First-principles data

compound; case; functional; harmonic frequency ω_1 (of 6 modes, lowest first) [1/cm]; harmonic frequency ω_2 (of 6 modes, lowest first) [1/cm]; harmonic frequency ω_3 (of 6 modes, lowest first) [1/cm]; harmonic frequency ω_4 (of 6 modes, lowest first) [1/cm]; harmonic frequency ω_5 (of 6 modes, lowest first) [1/cm]; harmonic frequency ω_6 (of 6 modes, lowest first) [1/cm]
gaseous SbHF2; name: difluorohydridoantimony; ωB97X-D3(BJ); 208; 628; 646; 669; 708; 1982